Simulation summary

formula	space group	method	result
ordered RbNaTe₀.₅Se₀.₅	P4mm	r²SCAN+rVV10	energy above the ground-state hull 11 meV/atom; cohesive energy per atom 2.77 eV/atom; theoretical density 3.50 g/cm^3; formation enthalpy with spin-orbit coupling -1.244 eV/atom
Ag₆S₂F₃	P-1	r2SCAN	elastic shear modulus 9.2 GPa; Young's modulus 26.1 GPa; negative ratio of transverse to axial strain 0.42; theoretical density 6.74 g/cm^3; bulk modulus of elasticity 45.8 GPa; universal elastic anisotropy (AU) 7.7
AuGaAl	P4/nmm	r2SCAN	interband part of Im ε(ω) at a photon energy of 3 eV 19; interband part of Im ε(ω) at a photon energy of 5 eV 5.7
TaNbC	Pnma	r2SCAN	Ta 5d partial density of states at the Fermi level per eV per Ta atom 0.27; Nb 4d partial density of states at the Fermi level per eV per Nb atom 0.25; C 2p partial density of states at the Fermi level per eV per C atom 0.028
Ag₂Au₉In	P4/mmm	r2SCAN	ħω_p (intraband, unscreened) 7.67 eV; lowest of the three principal unscreened plasma energies 7.60 eV; quasi-static Q_LSPR (−ε1/ε2) at 633 nm 3.8; solar absorptance αs (opaque) 20 %; fraction of daylight transmitted by a 10-nm-thick film 54 %; hyperbolic bandwidth 0.00 eV
CaMg₄Rh	Pmma	r2SCAN	average Bader charge of Ca 1.28 e; average Bader charge of Mg 0.82 e; average Bader charge of Rh -4.57 e
La2P4O13	C2/c	r2SCAN	elastic shear modulus 36.5 GPa; Young's modulus 90.1 GPa; negative ratio of transverse to axial strain 0.23; theoretical density 3.67 g/cm^3; bulk modulus of elasticity 52.8 GPa; universal elastic anisotropy (AU) 0.75
Cs5HBr4	I4/mmm	r²SCAN+rVV10	hole effective mass mh* in the (001) plane 1.6 m₀